Computed values

## alpha-Al2O3 (space group R-3c)
DFT (PBEsol) results
computed energy band gap: 5.77 eV
lab value: band gap 8.7 eV (α, single crystal)

## ScPb2TaO6 (space group P4/mmm, tetragonal)
optB86b-vdW results
remark: doubtful
conduction-band effective mass: 0.45 mₑ

## NiCu7In4 (space group P-3m1), at 16 GPa
DFT (PBEsol) results
V/N: 13.0 Å³/atom

## L12 hafnium trialuminide
DFT (r2SCAN) results
bulk modulus K: 115 GPa

## CuNi (space group P4/mmm, tetragonal)
DFT (PBEsol) results
E_f: 0.01 eV per atom

## GeSb2Se2Te2, isolated sheet, isotropic in-plane strain of -0.75%
DFT (PBEsol) results
remark: doubtful
electron affinity: 5.13 eV

## ordered Al0.75Ga0.25P (space group P-43m, cubic), uniaxial [001] strain of +0.75%
PET-OMat-S (machine-learned potential) results
E(ε) − E(0): 0.375 meV per atom
applied uniaxial stress (σ > 0 for tension): 0.721 GPa

## LiGa3 (space group Pm-3m, cubic)
PBEsol+D3(BJ) results
lowest optical phonon frequency at Γ (imaginary shown as negative): 105.8 cm-1

## ScGa2Al2N5 (space group R3m, rhombohedral)
DFT (PBEsol) results
a-axis lattice constant: 3.189 Å
length of lattice vector c: 39.40 Å
density: 4.429 g/cm3
mean nearest-neighbor separation: 1.933 Å
shortest N–X distance (X in the first shell): 1.891 Å
longest N–X distance (X = first-shell neighbor): 2.119 Å

## HfTi3VN5 (space group R3m, rhombohedral)
DFT (PBEsol) results
mean density of states in a window of roughly ±0.2 eV centred on EF: 0.486 states/eV per atom

## TaRuAgCo (space group Pmmm, orthorhombic)
DFT (PBEsol) results
E_f: 0.06 eV per atom

## LGSe (LiGaSe2) (space group R3m, rhombohedral)
PET-OMAD-S (machine-learned potential) results
bulk modulus K: 36 GPa